CsFeMo2O8 [P-3, no. 147] / r²SCAN+U and HSE06 / low-frequency dielectric constant 8.2
Al2BiAs [I-42d, no. 122] / r²SCAN and r²SCAN+rVV10 / low-frequency dielectric constant 13.0
Ca4(CN2)N2 [Pnma, no. 62] / DFT (r2SCAN) / low-frequency dielectric constant 14.8
Ag2CdSiTe4 [I-42m, no. 121] / r²SCAN and r²SCAN+rVV10 / low-frequency dielectric constant 11.7
Te4O9 [R-3] / r²SCAN and r²SCAN+rVV10 / low-frequency dielectric constant 16.6
POF [P21, no. 4] / r²SCAN and r²SCAN+rVV10 / low-frequency dielectric constant 4.4
Mg3AsN [P4/mbm, no. 127] / DFT (r2SCAN) / low-frequency dielectric constant 29.2
KAgCO3 [Ibca] / DFT (r2SCAN) / low-frequency dielectric constant 6.2